[r2SCAN+D3(BJ)] Te2PtS6 (C2/m), +0.75% uniaxial strain along [010]: strain energy per atom = 0.440 meV atom⁻¹, σ (uniaxial, tension positive) = 0.800 GPa